First-principles data

triclinic H₇LiO₁₆S₄ (space group P1, #1) / r2SCAN+rVV10 / mean Bader basin volume (Li) 3.1 Å³ / mean Bader basin volume (H) 1.3 Å³ / mean Bader basin volume (S) 3.5 Å³ / mean Bader basin volume (O) 15.9 Å³
Rb2LiYSb2 (space group Ibam) / r2SCAN+rVV10 / mean Bader basin volume (Rb) 33.0 Å³ / mean Bader basin volume (Li) 4.5 Å³ / mean Bader basin volume (Y) 19.2 Å³ / mean Bader basin volume (Sb) 64.6 Å³
Cd3(PO4)2 (space group P21/c) / DFT-r2SCAN / mean Bader basin volume (Cd) 15.3 Å³ / mean Bader basin volume (P) 2.8 Å³ / mean Bader basin volume (O) 15.0 Å³
monoclinic C₁₅H₁₅BrN₄ (space group P2₁/m, #11) / r2SCAN+rVV10 / mean Bader basin volume (C) 9.8 Å³ / mean Bader basin volume (H) 6.1 Å³ / mean Bader basin volume (N) 13.5 Å³ / mean Bader basin volume (Br) 43.4 Å³
monoclinic Co₅La₁₂Pd (space group C2/m, #12) / r2SCAN+rVV10 / mean Bader basin volume (La) 32.7 Å³ / mean Bader basin volume (Co) 24.7 Å³ / mean Bader basin volume (Pd) 31.3 Å³
orthorhombic Au₂Gd₄O₉ (space group Pbcn, #60) / DFT-r2SCAN / mean Bader basin volume (Gd) 14.6 Å³ / mean Bader basin volume (Au) 15.6 Å³ / mean Bader basin volume (O) 13.0 Å³
monoclinic AgBr₆K₂Mn (space group P2₁/c, #14) / r2SCAN+U+rVV10 / mean Bader basin volume (K) 21.5 Å³ / mean Bader basin volume (Ag) 18.1 Å³ / mean Bader basin volume (Mn) 11.4 Å³ / mean Bader basin volume (Br) 35.6 Å³
cubic Cu₆S₈WZr (space group F4̄3m, #216) / DFT-r2SCAN / mean Bader basin volume (Cu) 14.2 Å³ / mean Bader basin volume (Zr) 12.8 Å³ / mean Bader basin volume (W) 13.7 Å³ / mean Bader basin volume (S) 27.5 Å³
rhombohedral Mn₃VZr₂ (space group R3̄m, #166) / DFT-r2SCAN / mean Bader basin volume (Zr) 16.3 Å³ / mean Bader basin volume (V) 15.1 Å³ / mean Bader basin volume (Mn) 17.4 Å³
orthorhombic La₄Sb₅Sr (space group Immm, #71) / r2SCAN+rVV10 / mean Bader basin volume (Sr) 20.6 Å³ / mean Bader basin volume (La) 24.7 Å³ / mean Bader basin volume (Sb) 46.7 Å³
monoclinic Ca₈CuRh₂ (space group Cm, #8) / DFT-r2SCAN / mean Bader basin volume (Ca) 20.1 Å³ / mean Bader basin volume (Rh) 59.1 Å³ / mean Bader basin volume (Cu) 50.7 Å³
orthorhombic AlSi₃Ti₂ (space group Amm2, #38) / DFT-r2SCAN / mean Bader basin volume (Ti) 10.2 Å³ / mean Bader basin volume (Al) 9.3 Å³ / mean Bader basin volume (Si) 19.1 Å³